C12H17N3O2S (Pc) was studied in HSE06 hybrid DFT, where its theoretical Eg^dir equals 4.46 eV and its theoretical band gap including spin-orbit coupling equals 4.46 eV.